DFT results

amorphous InZnO_x (In/Zn = 1/5), O atom (bonded to 1 In and 3 Zn; 3.54 Å from the defect) at interstitial H (charge +1; as a hydroxyl; nearest metals Zn at 2.2 Å, Zn at 2.4 Å, Zn at 2.6 Å, Zn at 2.7 Å and In at 2.8 Å) by LAK on r2SCAN geometries (remark: such values missed their lab check; a learned potential made the glass) -> quadrupole coupling C_Q of ¹⁷O -2.81 MHz
a bilayer of α-In2Se3-type In2S3 (fourfold side down) on α-In2Se3-type In2S3 (fourfold side up) sliding from AcBbA BcCaB to AcBbA CaAbC stacking, at -2% biaxial strain, sites lettered from the bottom, anions in capitals by r2SCAN+rVV10 (remark: this method missed its lab check; a layer's own planes slip at some shifts, so it may keep its form only by symmetry) -> width of a shear domain wall (Frenkel-Kontorova model) 3.84 nm
aluminium nitride (AlN), Al self-interstitial, μ_tot(q = +1) = 0 μB, μ_tot(q = 0) = 1 μB by r²SCAN (remark: from an extrapolated curve; such values missed their lab check) -> relaxation energy (charge 0, from the geometry of charge +1) 0.92 eV, Huang Rhys factor (charge 0, from the geometry of charge +1) 21
Pb adatom on single-layer 1T-HfS2 by r2SCAN+rVV10 (remark: may depend on the cell and k-mesh) -> distance to the nearest S atom (at its lowest site) 2.69 Å, height above the clean surface's outermost atom (at its lowest site) 1.71 Å, Bader charge (at its lowest site) 1.08 e, magnitude of its Hirshfeld spin moment (at its lowest site) 0.03 μB
amorphous InGaO_x (In/Ga = 1/2), Ga atom (with a share of the trapped electrons; neighbours O at 1.87, 1.99, 2.02 and 2.02 Å; nearest metal In at 2.96 Å; 1.79 Å from the defect) at an O vacancy (charge 0; the missing O was bonded to 3 In and 1 Ga; nearest metals Ga at 1.8 Å, In at 2.0 Å, In at 2.0 Å, In at 2.8 Å and In at 3.6 Å) by r2SCAN ΔSCF (remark: not checked against measurements; a learned potential made the glass) -> core-level Ga 2p binding-energy shift (relative to its element's mean in the defect-free film) -0.03 eV
amorphous InGaZnO4 with 6.9 OH per nm², reaction O-In(acac)2* + H2O → O-In(OH)(acac)* + Hacac (co-reactant's ligand exchange; following O-H* + In(acac)3 → O-In(acac)2* + Hacac; the grafted In is bonded to two O of the surface), 1.16 nm² cell by RPBE//r2SCAN+rVV10 (remark: r2SCAN+rVV10 missed its lab check on barriers; a higher saddle may lie on the way; one patch of a glass that a learned potential made) -> activation barrier (largest rise from a minimum to a saddle) 1.26 eV, transition-state energy (relative to the separated reactants) 0.61 eV
XeF2/hydroxylated bixbyite In2O3(111), bridging OH density 3.4 nm⁻², molecular adsorbate, areal density 0.56 nm⁻² by ωB97M-V//r2SCAN+rVV10 (remark: not checked against measurements; at best metastable, as a reacted form is lower in r2SCAN+rVV10) -> adsorption energy (negative if bound) -0.73 eV
fluorinated monoclinic ZrO2(001), with 7.5 bridging F per nm², recoil ejection of Zr from the surface, kick along the outward normal to the Zr atom, which has 4 Zr-O and 2 Zr-F bonds to the surface and lies 1.14 Å below the highest atom, 1.07 nm² cell at 0 K, one trajectory after a recoil of 13.94 eV by r2SCAN molecular dynamics -> angle of its flight from the normal (as the ZrF2O comes clear) 28 degrees, kinetic energy of its lateral motion (as the ZrF2O comes clear) 0.16 eV, kinetic energy of its rotation and vibration (as the ZrF2O comes clear) 2.20 eV, kinetic energy of the slab (as the ZrF2O comes clear) 1.55 eV, largest displacement in the slab (as the ZrF2O comes clear) 0.97 Å